monoclinic Ta4WTe10 [Cm], neutral Te-site vacancy (V_Te) (site 10 of 10), 45-atom cell, from the pure elements / rev-vdW-DF2 (remark: doubtful: it includes the strain energy of another functional's geometry) / E_f: 2.42 eV
Heusler NbCo2Al [Fm-3m], neutral H interstitial, 32-atom cell, from the pure elements / HSE06 (remark: doubtful: it includes the strain energy of another functional's geometry) / E_f: 0.09 eV
monoclinic ordered Sn0.5Ge0.5S0.5Te0.5 [Pm], neutral antisite S on the Te sublattice (S_Te), 32-atom cell, from the pure elements / HSE06 (remark: doubtful: it includes the strain energy of another functional's geometry) / E_f: -0.47 eV
rhombohedral Sn5Si2Ge7 [R3m], neutral interstitial H (H_i), 42-atom cell, from the pure elements / r2SCAN+D3(BJ)-ATM (remark: doubtful: it includes the strain energy of another functional's geometry) / E_f: 1.83 eV
tetragonal WPd12In3 [P4/mmm], neutral Pd-site vacancy (V_Pd) (site 4 of 5), 32-atom cell, from the pure elements / rMS-RPBEl (remark: doubtful: it includes the strain energy of another functional's geometry) / E_f: 1.96 eV
monoclinic K2TiS3 [C2/c], neutral Ti-site vacancy (V_Ti), 24-atom cell, from the pure elements / r²SCAN / E_f: 6.51 eV
tetragonal ordered Hf1.5Zr0.5Rh [P4/mmm], neutral Rh-site vacancy (V_Rh), 24-atom cell, from the pure elements / HSE06 (remark: doubtful: it includes the strain energy of another functional's geometry) / E_f: 2.87 eV
monoclinic ordered Ge0.5Si3Sn0.5C3 [Cm], neutral C-site vacancy (V_C) (site 4 of 6), 28-atom cell, from the pure elements / r2SCAN+SOC (remark: doubtful: it includes the strain energy of another functional's geometry) / E_f: 4.19 eV